Calculated properties

When a slab cut parallel to the (110) plane of PdNi2Zn3 (about 8 Å thick, with Pt for the outermost Ni) is calculated with LDA (remark: doubtful), the density of states N(E) averaged over approximately EF ± 0.2 eV is 0.537 states/eV per atom.
When Ba2Mg2ScBi4(001) surface [C2/m] (14.4 Å film) is calculated with r²SCAN, the density of states N(E) averaged over approximately EF ± 0.2 eV is 0.160 states/eV per atom.
When IrRhZn4Si2(11-20) surface [P-6m2] (6.0 Å film) is calculated with r2SCAN+SOC (remark: doubtful), the density of states N(E) averaged over approximately EF ± 0.2 eV is 0.428 states/eV per atom.
We ran GGA-PBEsol on a (001) film of ZrPdIn2 (about 10 Å thick (on the ordered crystal's own axes), with Al for the outermost In) and found that its density of states N(E) averaged over approximately EF ± 0.2 eV is 0.706 states/eV per atom.
When TiNiGeSi(100) surface [Pmn2_1] (5.8 Å film) is calculated with vdW-DF-cx, the density of states N(E) averaged over approximately EF ± 0.2 eV is 0.806 states/eV per atom.
We ran r²SCAN on the (11-20) surface of Zr4CN3 [P-3m1] (4.8 Å film) and found that its density of states N(E) averaged over approximately EF ± 0.2 eV is 0.634 states/eV per atom.
We ran LDA on Ir8Cu(100) surface [I4/mmm] (16.2 Å film) and found that its density of states N(E) averaged over approximately EF ± 0.2 eV is 1.289 states/eV per atom.
When a (100) film of Ta2WB2 (about 12 Å thick (on the ordered crystal's own axes), with Nb for the outermost Ta) is calculated with HSE12s, the density of states N(E) averaged over approximately EF ± 0.2 eV is 0.367 states/eV per atom.